| compound | case | method | minimum O-Ti distance between adsorbate O and surface Ti [Å] | shortest H···Cl hydrogen-bond distance (adsorbate O-H donor) [Å] | largest-magnitude change in C-O bond length on adsorption (signed) [Å] | largest-magnitude change in O-H bond length on adsorption (signed) [Å] | largest change in C-C bond length on adsorption [Å] |
|---|---|---|---|---|---|---|---|
| iPrOH adsorbed on chlorinated rutile TiO2(110), with 2.6 terminal Cl and 2.6 bridging Cl per nm² | adsorbed without dissociation, 0.87/nm² | r2SCAN+rVV10 | 2.08 | 2.06 | 0.042 | 0.026 | -0.012 |